Task: estimate the transition-state theory on r2SCAN+rVV10 result for tetraisopropoxohafnium adsorbed on a full inhibitor layer of aniline (bound by aniline → C6H6N* + ½ H2; 2.7 per nm²), less one molecule per cell, on bare W(110) surface (1.48 nm² supercell, gas pressure 10 Pa) (remark: not checked against measurements; with estimated vibrations).
Answer: log10 of the equilibrium fractional coverage by the intact molecule, ignoring reactions (250 °C) -3.9

Q: What does transition-state theory on ωB97M-V//r2SCAN+rVV10 give for tricarbonyl(trimethylenemethane)ruthenium adsorbed on a full inhibitor layer of butanethiol (bound by BuSH → C4H9S* + H*; 0.7 per nm²) on SiO2 (amorphous, dried, strained exposed Si, 1.4 free OH/nm²) (1.45 nm² supercell, gas pressure 10 Pa) (remark: not checked against measurements; one patch of a glass that a learned potential made; the slab has a lower form; with estimated vibrations)?
A: The log10 of the equilibrium fractional coverage by the intact molecule, ignoring reactions (250 °C) is -6.9.